Simulation summary

| Compound | Symmetry | System | Theory | Remark | Hole capture cross-section σp at 300 K via direct multiphonon emission, defect charge q = 0 before capture [cm²] |
|---|---|---|---|---|---|
| monoclinic HfO2 | P21/c | Al on Hf's site, net spin 2 μB at charge +1 and 1 μB at charge 0 | r²SCAN + one-dimensional multiphonon theory with HSE06 coupling | the same atoms are lower as another defect; one charge would lose its carrier to a band; the host also self-traps holes; from an extrapolated curve; near or past the s-wave limit, so it only shows fast capture; such values missed their lab check badly, and real capture can be far faster | 1.1e-17 |